Task: estimate the ωB97X-D3(BJ) result for an intermediate of the gas-phase ligand exchange Pt(MeCp)(CH3)3 + AlH3 → PtH(CH3)3 + AlH2(MeCp) (spin multiplicity 1, containing both the breaking and the forming bonds).
Answer: distance between the Al and C atoms that become bonded in the reaction 2.18 Å and Al-C Mayer bond order (bond formed by the reaction) 1.40

Task: estimate the ωB97M-V//ωB97X-D3(BJ) result for gaseous [CuCl]2 (name: copper monochloride dimer).
Answer: Cu 4s character of the excess-electron orbital in the rearranged anion 78 %, Cl 3p character of the excess-electron orbital in the rearranged anion 9 %, Cu 3d character of the excess-electron orbital in the rearranged anion 4 %, attached-electron orbital fraction outside the space of occupied free-atom shells at the rearranged anion geometry 7 % and r_rms of the excess-electron orbital (rearranged anion) 2.1 Å

Task: estimate the HSE06 on r2SCAN+rVV10 geometries result for anatase TiO2 with 1 Be for Ti and 2 interstitial H in 8 formula units (lowest arrangement found, stress-free, space group P1) (remark: not checked against measurements).
Answer: theoretical energy band gap 3.91 eV

Q: What does r2SCAN give for a Ga atom (with a share of the trapped electrons; neighbours O at 1.89, 1.90, 1.95 and 2.10 Å; nearest metal Ga at 2.38 Å; 1.45 Å from the defect) at an O vacancy holding one H (charge -1; as H on metal; the missing O was bonded to 2 Ga and 2 Zn; nearest metals Ga at 1.4 Å, Ga at 1.7 Å, Ga at 2.1 Å, Ga at 3.0 Å and Ga at 3.6 Å) in amorphous oxide of Ga and Zn in the atomic ratio 5:1 (remark: not checked against measurements; a learned potential made the glass; metals trap two of the electrons, and in HSE06 such forms are almost never as stable as charge +1; without the cell's charged background, about 0.2 eV higher per unit of positive charge; with the core hole its sign may differ)?
A: The Ga 1s binding energy shift without final-state effects, relative to the Ga average in the defect-free film is -0.43 eV and the initial-state Ga 1s core-level binding energy shift relative to the same atom in the defect-free structure is -0.41 eV.

Task: estimate the HSE06 (relaxed in HSE06) result for an O-O dimer formed by self-trapped holes (peroxide, defect charge +2) in a-Ga2O3 (on atoms within a few Å of an O site at the top of the valence band, originally bonded to Ga at 1.78 Å, Ga at 1.78 Å) (remark: a learned potential made the glass; not checked against measurements, and a related check on crystals missed; one site in one model).
Answer: effective Hubbard correlation energy U of the defect -0.65 eV

Q: What does r2SCAN give for H migration by the interstitial mechanism in Ni3Si in Pm-3m (at the highest saddle for diffusion in three dimensions, H next to 2 Ni and 1 Si)?
A: The QTAIM atomic charge q(H) is -0.34 e and the Bader atomic volume of hydrogen is 3.0 Å³.

Q: What does ωB97M-V/SMD//B3LYP-D4 with no outer waters give for [Cu(C6H5O7)(H2O)]²⁻ dissolved in water (roughly tetrahedral, singlet, ligand bound by 1 alcohol OH and 2 carboxyl O, protonated at coordinated alcohol O; ligand, in any protonation state: citrate)?
A: The HOMO level is -7.965 eV, the energy of the lowest unoccupied molecular orbital (which may be diffuse) is 0.705 eV, the implicit-solvent free energy of solvation is -863.0 kJ/mol and the dipole moment μ about the centre of mass is 17.41 D.

Q: What does r2SCAN with semicore states give for an amorphous mixed oxide of indium, gallium and zinc in the atomic proportions 3:1:1 (pristine structure) (remark: such values missed their lab check; a learned potential made the glass)?
A: The mean size of the quadrupole coupling C_Q of ⁶⁷Zn (highest of 4 quenched samples) is 26.1 MHz, the scatter (1σ) of the mean size of the quadrupole coupling C_Q of ⁶⁷Zn (over 4 quenched samples) is 2.7 MHz, the mean size of the quadrupole coupling C_Q of ⁷¹Ga (mean over 4 quenched samples) is 18.9 MHz, the mean size of the quadrupole coupling C_Q of ⁷¹Ga (lowest of 4 quenched samples) is 17.2 MHz, the mean size of the quadrupole coupling C_Q of ⁷¹Ga (highest of 4 quenched samples) is 21.7 MHz and the scatter (1σ) of the mean size of the quadrupole coupling C_Q of ⁷¹Ga (over 4 quenched samples) is 2.0 MHz.

Q: What does DD-PBE0 on HSE06 geometries give for C on Si's site next to Pt on Si's site in diamond cubic Si in Fd-3m (charge -1, spin 1/2, about Cs symmetry, nucleus: Si with 4 Si at 2.35 to 2.37 Å, 3.8 Å from the atom with the most spin, mean of 2 alike)?
A: The net unpaired spin inside the atomic Voronoi polyhedron is 0.037 electrons.

Q: What does rev-vdW-DF2 give for C(ads) on the W (110) facet (C areal density 1.8 nm⁻², minimum-energy site)?
A: The frequency ν of the softest of the three localized C modes with the host held fixed is 184 cm⁻¹, the C vibrational frequency (second highest of three modes, frozen lattice) is 584 cm⁻¹ and the C vib. freq. (fixed host, max. of 3 modes) is 654 cm⁻¹.

Q: What does PBEsol give for wz-AlN:Ga,Gd with 12.5% Ga and 12.5% Gd as percentages of all cation sites (fully relaxed, single Al36Ga6Gd6N48 SQS) (remark: not checked against measurements)?
A: The a-axis lattice parameter is 3.209 Å and the unit-cell edge c is 5.113 Å.

Task: estimate the r2SCAN+rVV10 result for the etch reaction CuCl2(s) + 2 Hacac(g) → Cu(acac)2(g) + 2 HCl(g) of CuCl2 in its bulk form in C2/m.
Answer: overall ΔE per removed atom 1.55 eV

Task: estimate the PBEsol result for wz-AlN:Mg,Zr with 8.33% Mg and 8.33% Zr as percentages of all cation sites ((0001) thin film under -1% biaxial strain, one quasirandom Al40Mg4Zr4N48 supercell) (remark: not checked against measurements).
Answer: a-axis lattice parameter 3.151 Å and unit-cell edge c 5.047 Å

Q: What does ωB97X-D3(BJ) give for the reactant complex of the gas-phase insertion TiCpCl3 + SiCl2 → Ti(SiCl3)CpCl2 (singlet)?
A: The Ti-Cl internuclear distance for the bond broken in going from reactants to products is 2.27 Å, the Mayer bond order of the Ti–Cl bond broken in the reaction is 0.90, the distance between the Ti and Si atoms that become bonded in the reaction is 4.31 Å, the Ti-Si Mayer bond order (bond formed by the reaction) is 0.00, the distance between the Si and Cl atoms that become bonded in the reaction is 2.70 Å and the Si-Cl Mayer bond order (bond formed by the reaction) is 0.29.

Task: estimate the CCSD(T)//PBE0-D3(BJ) result for the gas-phase reaction PMe2(OMe) → PMe2 + OMe (remark: not checked against measurements).
Answer: bond dissociation enthalpy (BDE) at 298 K 354.3 kJ/mol

Task: estimate the HISS result for W on In's site with added H near the interface of amorphous Al2O3 on amorphous In3GaZn2O8 (0.3 Å into the amorphous In3GaZn2O8 from interface 1) (remark: one site in one model; the glass itself may hold the carrier; the same calculation in HSE06 missed its lab check).
Answer: E(+4/+2) − E_V, with E_V of amorphous In3GaZn2O8 2.90 eV

Q: What does CCSD(T)//ωB97X-D3(BJ) give for gaseous In(NMe3) (name: (trimethylamine)indium) (remark: not checked against measurements; more diffuse functions might bind the anion more; the ion is at best metastable)?
A: The negative-ion vertical detachment energy is 0.07 eV.

Task: estimate the rev-vdW-DF2 on r2SCAN+rVV10 geometries result for the reaction Zr-O + H2O → Zr-OH + H-O of one molecule with one Zr-O bond in ZrSiO4 in non-crystalline form (a single typical 2.12 Å bond between the attacked Zr (bound to 7 O) and the leaving O (bound to 3 Zr, angles to the bond 109° and 132°)) (remark: not checked against measurements; a learned potential made the glass; other bonds change too; the search is unsure in glasses with a metal; includes a lasting rearrangement of the glass).
Answer: ΔE(free molecule + empty glass → pre-reaction complex) -1.13 eV

Q: What does transition-state theory on HSE06-D3(BJ)//r2SCAN+rVV10 give for the reaction Sb (second layer) + Si (top layer) → Sb (top layer) + Si (second layer) (direct exchange between the top two layers; the two bonded atoms swap places directly, with no adatom or vacancy to help) on clean Si(001)-2x1 with its in-plane lattice constant changed by −1.5% (in-plane supercell area 2.29 nm²) (remark: not checked against measurements; its electronic state is in doubt)?
A: The log10 of the rate coefficient for crossing the barrier, in s⁻¹, at 400 °C is 6.8, the log10 of the rate coefficient for crossing the barrier, in s⁻¹, at 600 °C is 8.3, the log10 of the rate coefficient for crossing the barrier, in s⁻¹, at 800 °C is 9.2 and the log10 of the rate coefficient for crossing the barrier, in s⁻¹, at 1000 °C is 9.9.

Task: estimate the r2SCAN-D4//ωB97X-D3(BJ) result for the gas-phase dissociation YCl3(NCMe) → YCl2(NCMe) + Cl (NCMe: acetonitrile) (remark: not checked against measurements).
Answer: bond dissociation energy at 0 K 5.02 eV

Task: estimate the ωB97M-V//ωB97X-D3(BJ) result for the O-loss channel forming CN⁻ in DEA to gaseous NCO (parent molecule: the neutral radical of the isocyanato ligand) (remark: not checked against measurements).
Answer: 0 K thermochemical limit for the reaction 1.98 eV

Q: What does HISS give for Sc on Ga's site next to a vacancy of N in wurtzite GaN in P63mc (net spin 0 μB at charge +1 and 1 μB at charge 0) (remark: such barriers missed their lab check, and real ones can be far lower)?
A: The Marcus barrier for electron capture in charge state +1 is 0.02 eV, the ΔE_b for hole capture, q = 0 (classical, from potential energy curves along the configuration coordinate) is 2.29 eV and the hole capture barrier from Marcus theory (initial charge state 0) is 2.05 eV.

Task: estimate the PBEsol on HSE06 geometries result for the O–N complex (O_i–N_i) in 4H-SiC in P63mc, No. 186 (4H polytype, charge 0, spin 1/2, about Cs symmetry, nucleus: N with 1 C at 1.35 Å and 2 Si at 1.72 to 1.83 Å, part of the defect and with the most spin) (remark: this charge is never the stable one).
Answer: a_iso(¹⁴N) 6.31 MHz, dipolar hyperfine coupling T of ¹⁴N (A∥ = A_iso + 2T) 15.2 MHz, ¹⁴N nuclear quadrupole coupling constant -0.87 MHz and net unpaired spin inside the atomic Voronoi polyhedron 0.292 electrons

Task: estimate the transition-state theory on ωB97M-V//r2SCAN+rVV10 result for the reaction HCOOH → O2CH* + H* (by O-H scission, opening one of the surface's Si-O bonds) on methylated amorphous SiO2 with 2.8 Si-CH3/nm² and 1.4 OH/nm² (model of SiOCH) (1.45 nm² supercell, gas pressure 10 Pa) (remark: r2SCAN+rVV10 missed its lab check on sticking probabilities; one patch of a glass that a learned potential made; the slab may have a lower form; with estimated vibrations).
Answer: common logarithm of the forward reaction rate coefficient (per second, from the adsorbed state) at 250 °C -4.6

Task: estimate the optB88-vdW//rev-vdW-DF2 result for AlH(CH3)2 adsorbed on Al-terminated γ-TiAl(110) (remark: the same calculation in rev-vdW-DF2 missed its lab check).
Answer: adsorption energy, with more negative values meaning stronger binding -1.50 eV and formation energy relative to Al(s), CH4(g) and H2(g) 0.11 eV

Q: What does r2SCAN+rVV10 give for a free-standing (101) film of 3 cation layers cut from tetragonal (P42/nmc) ZrO2 (indexed on a 3.6 × 3.6 × 5.2 Å cell, bare) (remark: not checked against measurements)?
A: The mean bond length in cation plane 1 from each surface, averaged over both sides is 2.163 Å and the mean bond length in cation plane 2 from each surface, averaged over both sides is 2.164 Å.

Task: estimate the transition-state theory on optB88-vdW//r2SCAN+rVV10 result for tetrakis(dimethylamido)hafnium adsorbed on a full inhibitor layer of butanethiol (bound by BuSH → C4H9S* + H*; 5.1 per nm²), less one molecule per cell, on bare C54-TiSi2(001) (1.57 nm² cell) (remark: not checked against measurements; the slab has a lower form; with estimated vibrations).
Answer: k_B T² d ln k_des/dT for molecular desorption at 250 °C 0.91 eV, common logarithm of k_des in s⁻¹ for the molecularly adsorbed species leaving intact at 150 °C 8.3, common logarithm of k_des in s⁻¹ for the molecularly adsorbed species leaving intact at 250 °C 10.4 and common logarithm of k_des in s⁻¹ for the molecularly adsorbed species leaving intact at 350 °C 11.8

Q: What does PBEsol + Boltzmann transport with a constant mean free path give for Sr3Rh8B6 in Fmmm, No. 69 (crystal structure from r²SCAN, cell edges a, b, c in order of increasing length) (remark: the same calculation in r2SCAN missed its lab check)?
A: The n_H(295 K) from the magnitude of the mean Hall coefficient is 1.58 ×10²² cm⁻³ and the Hall mobility per nm of mean free path at 295 K is 1.84 cm2/V·s.

Q: What does r2SCAN+rVV10 give for wurtzite-type GaN with lutetium substituted on 16.7% of the cation sites ((0001) thin film under +2% biaxial strain, one quasirandom Ga40Lu8N48 supercell) (remark: not checked against measurements)?
A: The a-axis lattice parameter is 3.330 Å and the unit-cell edge c is 5.147 Å.

Task: estimate the r2SCAN with HSE06 band edges + a polaron self-interaction correction result for a Cu-for-Al substitution (Cu_Al) in cubic AlAs (remark: less sure for a partly filled d or f shell; this method missed its lab check).
Answer: (-/2-) defect level above the top of the valence band 1.44 eV and (-/2-) defect level below the bottom of the conduction band 0.65 eV

Task: estimate the HSE06 result for orthorhombic Pca2_1 HfO2 with Al and Ge on 12.5% and 6.25% of the cation sites and compensating V_O on 3.12% of the O sites (unstressed, one Hf26Al4Ge2O62 special quasi-random structure, single-domain, long axis labelled 1, positive 3 along the polarization relative to the fluorite parent phase) (remark: not checked against measurements; the polar phase is strongly distorted; uncertain, as one strain is very soft).
Answer: piezoelectric coefficient d33 -1.5 pm/V, piezoelectric coefficient d31 -5.9 pm/V, piezoelectric coefficient d32 -0.7 pm/V, piezoelectric coefficient d15 -16.8 pm/V and piezoelectric coefficient d24 1.3 pm/V

Task: estimate the DD-RSH-CAM result for an Y-for-Ga substitution (Y_Ga) in zinc-blende GaSb.
Answer: only thermodynamically stable charge state 0.00 e